First-principles data

CaMg3Al8 in P3m1, Ga substituting for Al (site 4 of 4), 1 in 24; PBEsol; DOS within ~0.4 eV of EF 0.434 states/eV per atom
CaPtPdAl2 in P4/nmm, neutral Ca vacancy, 40-atom cell; optB86b-vdW; DOS within ~0.4 eV of EF 0.476 states/eV per atom